{"compound": "Sn3S4Se2", "system": "atomically thin sheet, +1.5% biaxial strain in its plane", "method": "DFT-PBEsol", "hole eff. mass (directional harmonic avg.) [m_e]": 0.413, "E_strained − E_unstrained [meV/atom]": 4.523, "average in-plane stress σ_2D (+ tensile, − compressive) [N/m]": 1.223}
{"compound": "ordered Hg0.25Cd0.75S0.875Se0.125", "space_group": "#156", "system": "-1% biaxial strain in the (11-20) plane", "method": "PET-OMAD-S (machine-learned potential)", "E_strained − E_unstrained [meV/atom]": 1.178, "mean in-plane normal stress in the tension-positive convention [GPa]": -0.726}